Simulation summary

RbC4O3N2H4Br (space group P21/c) by r2SCAN => mass density 2.40 g/cc, formation energy with respect to competing phases 81 meV atom⁻¹, cohesive energy 4.77 eV atom⁻¹
Ba2Zn6Ge3 (space group P-62m) by r2SCAN => mass density 6.22 g/cc, formation energy with respect to competing phases 39 meV atom⁻¹, cohesive energy 2.59 eV atom⁻¹, DOS at EF 0.23 per eV per atom
Mg(SH)Cl (space group P6_3mc) by r²SCAN+rVV10 => mass density 2.09 g/cc, formation energy with respect to competing phases 45 meV atom⁻¹, cohesive energy 3.42 eV atom⁻¹
SrCrHO2 (space group P4/mmm) by r2SCAN => mass density 5.23 g/cc, formation energy with respect to competing phases -53 meV atom⁻¹, cohesive energy 4.80 eV atom⁻¹
Li5Fe3Ti2O10 (space group P1) by r²SCAN+U => mass density 4.12 g/cc, formation energy with respect to competing phases 23 meV atom⁻¹
anti-bixbyite Mg3P2, without spin polarization by r2SCAN => mass density 2.07 g/cc, cohesive energy 3.20 eV atom⁻¹; vs observed: Mg3P2 (Ia-3): density 2.02 g/cm³
double perovskite Mn2FeReO6 by r2SCAN => mass density 7.13 g/cc, formation energy with respect to competing phases 98 meV atom⁻¹, cohesive energy 5.32 eV atom⁻¹, DOS at EF 0.30 per eV per atom
hibonite (CaAl12O19) by r2SCAN => mass density 3.79 g/cc, formation energy with respect to competing phases 3 meV atom⁻¹, cohesive energy 6.41 eV atom⁻¹; vs observed: density 3.69 g/cm³ (hibonite)
Er2Mg3Ru (space group P4/mmm) by r²SCAN+rVV10 => mass density 6.17 g/cc, formation energy with respect to competing phases -4 meV atom⁻¹, DOS at EF 0.41 per eV per atom
YRu2CP (space group Cmcm) by r²SCAN+rVV10 => mass density 7.68 g/cc, formation energy with respect to competing phases -35 meV atom⁻¹, cohesive energy 6.59 eV atom⁻¹, DOS at EF 0.30 per eV per atom
CdC4N2H4Cl2 (space group C2/m) by r²SCAN+rVV10 => mass density 2.67 g/cc, formation energy with respect to competing phases 196 meV atom⁻¹, cohesive energy 4.47 eV atom⁻¹
PbZr2O2 (space group I4/mmm) by r²SCAN+rVV10 => mass density 8.67 g/cc, formation energy with respect to competing phases 99 meV atom⁻¹, cohesive energy 6.48 eV atom⁻¹, DOS at EF 0.47 per eV per atom
Ac3Cu (space group Cmcm) by r2SCAN => mass density 8.44 g/cc, cohesive energy 3.66 eV atom⁻¹
Ac2O3 (space group P-3m1) by r2SCAN => mass density 9.09 g/cc, formation energy with respect to competing phases -463 meV atom⁻¹, cohesive energy 6.70 eV atom⁻¹; vs observed: density 9.19 g/cm³ (hexagonal, 293 K)
LaRuGa2 (space group Pnma) by r2SCAN => mass density 7.92 g/cc, formation energy with respect to competing phases -18 meV atom⁻¹, cohesive energy 4.62 eV atom⁻¹, DOS at EF 0.22 per eV per atom
Lu2NiMnO6 (space group P2_1/c) by r²SCAN+U+rVV10 => mass density 8.91 g/cc, formation energy with respect to competing phases -22 meV atom⁻¹
OsSb (space group P63/mmc) by r2SCAN => mass density 13.09 g/cc, formation energy with respect to competing phases 354 meV atom⁻¹, cohesive energy 5.02 eV atom⁻¹, DOS at EF 0.50 per eV per atom
Sc4BiS2 (space group Pnma) by r2SCAN => mass density 5.17 g/cc, formation energy with respect to competing phases 49 meV atom⁻¹, cohesive energy 4.92 eV atom⁻¹, DOS at EF 0.51 per eV per atom
WIr4 (space group R-3m) by r2SCAN => mass density 21.79 g/cc, formation energy with respect to competing phases 251 meV atom⁻¹, cohesive energy 7.34 eV atom⁻¹, DOS at EF 0.89 per eV per atom
SiAs4Se8 (space group F-43m) by r²SCAN+rVV10 => mass density 4.91 g/cc, formation energy with respect to competing phases 49 meV atom⁻¹, cohesive energy 3.15 eV atom⁻¹
Hf2GeSi3 (space group C222_1) by r2SCAN => mass density 8.68 g/cc, formation energy with respect to competing phases 112 meV atom⁻¹, cohesive energy 5.56 eV atom⁻¹, DOS at EF 0.29 per eV per atom
RbScO2 (space group P6_3/mmc) by r2SCAN => mass density 4.61 g/cc, formation energy with respect to competing phases -27 meV atom⁻¹, cohesive energy 5.55 eV atom⁻¹
Sr3Ni4Ge4 (space group Immm) by r2SCAN => mass density 6.02 g/cc, formation energy with respect to competing phases 58 meV atom⁻¹, cohesive energy 4.07 eV atom⁻¹, DOS at EF 0.55 per eV per atom
Li2NiMn(PO4)2 (space group P21/m) by r²SCAN+U => mass density 3.66 g/cc, formation energy with respect to competing phases 4 meV atom⁻¹
MoAs2O7 (space group P2_1/c) by r²SCAN+D4 => mass density 4.22 g/cc, formation energy with respect to competing phases 4 meV atom⁻¹
PuHgBi2 (space group P4/mmm) by r2SCAN => mass density 12.85 g/cc, formation energy with respect to competing phases 9 meV atom⁻¹, cohesive energy 2.48 eV atom⁻¹, DOS at EF 0.67 per eV per atom
Ru63Te (space group Fmm2), without spin polarization by r2SCAN => mass density 12.40 g/cc, cohesive energy 6.21 eV atom⁻¹, DOS at EF 0.741 per eV per atom
Sc2Ti2N3 (space group C2/m) by r2SCAN => mass density 4.54 g/cc, formation energy with respect to competing phases 94 meV atom⁻¹, cohesive energy 6.32 eV atom⁻¹, DOS at EF 0.42 per eV per atom
Ag16Zn8Sn7VTe8S24 (space group Cm) by r²SCAN+rVV10 => mass density 5.28 g/cc, formation energy with respect to competing phases 98 meV atom⁻¹, cohesive energy 3.33 eV atom⁻¹, DOS at EF 0.00 per eV per atom
Fe4Pd (space group Fmmm) by r2SCAN => mass density 8.65 g/cc, formation energy with respect to competing phases 56 meV atom⁻¹, cohesive energy 4.55 eV atom⁻¹, DOS at EF 0.62 per eV per atom
CaY5Bi6 (space group C2/m) by r²SCAN+rVV10 => mass density 7.63 g/cc, formation energy with respect to competing phases 13 meV atom⁻¹, cohesive energy 4.36 eV atom⁻¹, DOS at EF 0.21 per eV per atom
Ag3V4O12 (space group P1) by r²SCAN+U => mass density 4.91 g/cc, formation energy with respect to competing phases 27 meV atom⁻¹